Calculated properties

crystal; system; theory; remark; quadrupole coupling C_Q of ¹⁷O [MHz]; field-gradient asymmetry η
InGaZnO4 in the amorphous state; "O atom (bonded to 1 In, 1 Ga and 1 Zn; 3.82 Å from the defect) at interstitial H (charge -1; as H on metal; nearest metals Ga at 1.6 Å, Zn at 1.8 Å, Zn at 2.9 Å, Ga at 3.1 Å and Zn at 3.5 Å)"; DFT-r2SCAN; "such values missed their lab check; a learned potential made the glass; usually not the lowest form at this charge; includes a lasting rearrangement of the glass; the sign means little, as η is near 1"; -4.75; 0.90